crystal & space group & method & result \\
\hline
F–Si–Si–F surface dimer & - & DFT (PBE) & strain and crowding energy 0.33 eV per dimer; ionisation energy 6.40 eV \\
CuNi$_4$Y & P$\bar{6}$m2 & DFT (r2SCAN) & formation energy -0.27 eV/atom \\